[B3LYP-D4/C-PCM with no outer waters] aqueous [Ge(C6H4NO2)(OH)5]²⁻, octahedral, singlet, ligand bound by 1 carboxyl O; ligand, in any protonation state: picolinate: d(Ge–O_carboxyl) = 2.295 angstrom, min. bond length (Ge-OH) = 1.869 angstrom, longest Ge–O(hydroxo) distance = 1.896 angstrom